First-principles data

According to r2SCAN+rVV10, the point defect N(O) (next to 2 Pb) in K2PbO3 (Cmc21) (1 in 18) has a total spin moment per cell of 1 Bohr magnetons and a largest on-site spin moment of 0.839 Bohr magnetons. According to r2SCAN, the neutral point defect V(P) in Al5PSb4 (I-4) (40-atom cell) has a total spin moment per cell of 1 Bohr magnetons and a largest on-site spin moment of 0.089 Bohr magnetons. According to r2SCAN, the point defect Ca(K) in K2H2FeOF5 (C2/c) (1 in 8) has a total spin moment per cell of 19 Bohr magnetons and a largest on-site spin moment of 4.064 Bohr magnetons. According to r2SCAN+D3(BJ)-ATM, the point defect Ti(Sc) in perovskite YScO3 (1 in 8) has a total spin moment per cell of 1 Bohr magnetons and a largest on-site spin moment of 0.698 Bohr magnetons. At the PBEsol+SOC level, the point defect Re(Bi) in GeBi2Te4 (R-3m) (1 in 8) shows a total spin moment per cell of 0.093 Bohr magnetons and a largest on-site spin moment of 0.004 Bohr magnetons. At the MS1 level, the point defect Co(Pt) in FePtSb6 (C2/m) (1 in 4) shows a total spin moment per cell of 0.964 Bohr magnetons and a largest on-site spin moment of 1.128 Bohr magnetons. According to HSEsol, the neutral point defect Va(Se) (next to 1 V and 2 W) in a sheet of WMoVSe6 (27-atom cell) has a total spin moment per cell of 3 Bohr magnetons and a largest on-site spin moment of 1.762 Bohr magnetons. According to PBEsol, the neutral point defect V(U) in Ba2UZnO6 (Fm-3m) (40-atom cell) (remark: doubtful: the moment doesn't fit the electron count, so bands are partly filled on this k-mesh) has a total spin moment per cell of 0.681 Bohr magnetons and a largest on-site spin moment of 0.050 Bohr magnetons. At the r2SCAN level, the neutral point defect O(i) in La3MnGaS7 (P63) (24-atom cell) (remark: not the ground state) shows a total spin moment per cell of 10 Bohr magnetons and a largest on-site spin moment of 4.397 Bohr magnetons. According to PBEsol, the point defect Te(N) (3-fold site) in Si2CN4 (Pc) (1 in 16) has a total spin moment per cell of 1 Bohr magnetons and a largest on-site spin moment of 0.226 Bohr magnetons. According to PBE0, the point defect In(Cd) in CdSnZn2Te4 (I-4) (1 in 4) (remark: doubtful) has a total spin moment per cell of 1 Bohr magnetons. According to r2SCAN+rVV10, I substituting for S (5-fold site) in Y2OS2 (P21/c) (1 in 16) has a total spin moment per cell of 0.999 Bohr magnetons and a largest on-site spin moment of 0.049 Bohr magnetons.